DFT results

| formula | case | theory | remark | Bader charge of Zr (ground state) [e] | Bader charge of Zr (with the core hole, counting its charge) [e] |
|---|---|---|---|---|---|
| surface-hydroxylated m-ZrO2(-111) (4.5 OH_br/nm²) | surface Zr atom (bonded to 6 O, and to O of the adsorbate; 1.7 Å below the adsorbate-free surface's top heavy atom) beside reacted CF3COOH (split into C2F3O2 (on Zr) and H (on O)), adsorbed at a surface density of 0.75 × 10¹⁴ per cm² | r2SCAN on r2SCAN+rVV10 geometries | other products may be lower | 2.66 | 2.71 |